Computed values

HISS gives trigonal Fe₆PtNi₂ in P3̄m1, #164 (remark: doubtful: it relaxed to a cell whose proportions differ from the given one's by over 8%) a magnetic moment of 2.30 μB per atom.
LDA gives HfVBr6 in P-31m (spins parallel) a magnetic moment of 0.33 μB per atom.
HSE06 gives KCr2F7 in Cmmm (on the lattice of KTi2F7) a magnetic moment of 0.60 μB per atom.
WC predicts that Ni7Cu2 in C2/m (on the lattice of Pd7Cu2) has a magnetic moment of 0.51 μB per atom.